Computed values

Formula  Symmetry  Case  Method  Remark  Result
NbAl₃ intermetallic  I4/mmm  D0₂₂-type, [11̄1] shear on (110), only the resolved shear stress nonzero  DFT (PBEsol)  -  shear stress based on instantaneous area at a shear strain γ of 1.4% 1.38 GPa; shear stress based on instantaneous area at a shear strain γ of 3.5% 3.42 GPa; shear stress based on instantaneous area at a shear strain γ of 7% 6.72 GPa; shear stress based on instantaneous area at a shear strain γ of 10.5% 9.74 GPa; shear stress based on instantaneous area at a shear strain γ of 14% 12.3 GPa; shear stress based on instantaneous area at a shear strain γ of 17.5% 14.1 GPa
SiC  P6₃mc  wurtzite phase, under pure shear stress on the (101̄0) plane in the [1̄21̄0] direction  RPBE  -  shear stress based on instantaneous area at a shear strain γ of 1.4% 2.70 GPa; shear stress based on instantaneous area at a shear strain γ of 3.5% 6.73 GPa; shear stress based on instantaneous area at a shear strain γ of 7% 13.2 GPa; shear stress based on instantaneous area at a shear strain γ of 10.5% 19.2 GPa; shear stress based on instantaneous area at a shear strain γ of 14% 24.6 GPa; shear stress based on instantaneous area at a shear strain γ of 17.5% 29.1 GPa
AlN  P63mc  ordered alloy with C on 1 of 8 Al sites, wurtzite structure, neutral Al7CN8 cell of symmetry Cm, in shear on (10-10) along [-12-10], other stresses relaxed  DFT (r2SCAN)  the cell distorts with no load, and only one orientation of that was followed  shear stress based on instantaneous area at a shear strain γ of 19% 14.2 GPa; shear stress based on instantaneous area at a shear strain γ of 21% 13.8 GPa; shear stress based on instantaneous area at a shear strain γ of 24.5% 3.95 GPa
Rh  Fm-3m  in shear on (110) along [1-10], other stresses relaxed  RPBE  past the first instability in r2SCAN  shear stress based on instantaneous area at a shear strain γ of 17.5% 15.7 GPa; shear stress based on instantaneous area at a shear strain γ of 21% 16.8 GPa; shear stress based on instantaneous area at a shear strain γ of 22.5% 16.9 GPa; shear stress based on instantaneous area at a shear strain γ of 24.5% 16.7 GPa; shear stress based on instantaneous area at a shear strain γ of 28% 14.5 GPa
hafnium sulfide (HfS₂)  P3̄m1  1T, (0001)[21̄1̄0] shear deformation, relaxed-stress conditions for all other components  rev-vdW-DF2  the indices depend on the axes' setting, which may be turned 180° about c from the usual one  shear stress based on instantaneous area at a shear strain γ of 9.6% 0.55 GPa; shear stress based on instantaneous area at a shear strain γ of 10.5% 0.53 GPa; shear stress based on instantaneous area at a shear strain γ of 14% 0.39 GPa
aluminum phosphide (AlP)  F4̄3m  under (111)[112̄] shear, all other stress components relaxed  DFT (PBEsol)  -  shear stress based on instantaneous area at a shear strain γ of 21% 4.92 GPa; shear stress based on instantaneous area at a shear strain γ of 24.5% 5.28 GPa; shear stress based on instantaneous area at a shear strain γ of 28% 5.54 GPa; shear stress based on instantaneous area at a shear strain γ of 31.5% 5.61 GPa; shear stress based on instantaneous area at a shear strain γ of 35% 5.59 GPa; shear stress based on instantaneous area at a shear strain γ of 38.5% 5.49 GPa
rhodium silicide (Rh₂Si)  Pnma  Co₂Si-type, b < a < c, (010)[001] shear, all other stress components relaxed  RPBE  -  shear stress based on instantaneous area at a shear strain γ of 1.4% 1.20 GPa; shear stress based on instantaneous area at a shear strain γ of 3.5% 2.95 GPa; shear stress based on instantaneous area at a shear strain γ of 7% 5.58 GPa; shear stress based on instantaneous area at a shear strain γ of 10.5% 7.54 GPa; shear stress based on instantaneous area at a shear strain γ of 14% 8.34 GPa; shear stress based on instantaneous area at a shear strain γ of 15.8% 8.39 GPa
AuSn intermetallic  P6₃/mmc  NiAs-type crystal, [1̄21̄0] shear loading on (101̄0), cell otherwise free to relax  DFT (PBEsol)  -  shear stress based on instantaneous area at a shear strain γ of 21% 2.57 GPa; shear stress based on instantaneous area at a shear strain γ of 24.5% 2.63 GPa; shear stress based on instantaneous area at a shear strain γ of 26.2% 2.69 GPa; shear stress based on instantaneous area at a shear strain γ of 28% 2.84 GPa